MnGeN2 in Pna21, at 600 K / r2SCAN / cubic forces at classical thermal displacements percent of harmonic: 22 / four phonon percent of heat carrying phonons scattering: 11 / tunnelling percent of conductivity: 2
tetragonal N5Y4Zr in I4/m, #87 / r2SCAN / rms displacement at 298 K (Y, c): 0.054 Å / rms displacement at 298 K (Y, perpendicular to c): 0.056 Å / rms displacement at 298 K (Zr, c): 0.078 Å / rms displacement at 298 K (Zr, perpendicular to c): 0.057 Å / rms displacement at 298 K (N, c): 0.072 Å / rms displacement at 298 K (N, perpendicular to c): 0.067 Å
rhombohedral GeInTe3 in R-3, #148 / r2SCAN with spin–orbit coupling (remark: The undoped crystal's own electrons and holes change the coefficient by 10 μV/K or more up to 10¹⁹ per cm³ at 900 K, and the second set's often at heavier doping and lower temperature too. Those values hang on the gap, and on giving electrons and holes the same relaxation time. r2SCAN usually makes a gap too narrow. HSE06 gives these bands a gap of 0.95 eV) / undoped Seebeck coefficient (a, 600 K): -27 μV/K / undoped Seebeck coefficient (a, 900 K): -103 μV/K / undoped Seebeck coefficient (c, 600 K): -548 μV/K / undoped Seebeck coefficient (c, 900 K): -299 μV/K
Gd2SnI2 in P-3m1 / r2SCAN+rVV10 (remark: may be too low, without LO-TO splitting) / highest phonon frequency: 172 cm-1
hexagonal BaCCoF2O3 in P63, #173 / r2SCAN+U (remark: without LO-TO splitting) / top optical phonon: 1462 cm⁻¹
NbTe4 in P4/mcc / r2SCAN+rVV10 (remark: has imaginary modes) / most imaginary phonon frequency: -71 cm-1 / highest phonon frequency: 229 cm-1
tetragonal Ag2SiTe4Zn in I-4, #82 / r2SCAN with spin–orbit coupling (remark: The undoped crystal's own electrons and holes change the coefficient by 10 μV/K or more up to 10¹⁸ per cm³ at 900 K, and the second set's often at heavier doping and lower temperature too. Those values hang on the gap, and on giving electrons and holes the same relaxation time. r2SCAN usually makes a gap too narrow. HSE06 gives these bands a gap of 1.38 eV) / undoped Seebeck coefficient (a, 600 K): -357 μV/K / undoped Seebeck coefficient (a, 900 K): -184 μV/K / undoped Seebeck coefficient (c, 600 K): -208 μV/K / undoped Seebeck coefficient (c, 900 K): -17 μV/K
trigonal Cl6Cs2LiRu in P-3m1, #164, T/K = 300 / r2SCAN+rVV10 / median free path (heat carriers): 11 nm / median speed (heat carriers): 1.7 km/s / median lifetime (heat carriers): 6.0 ps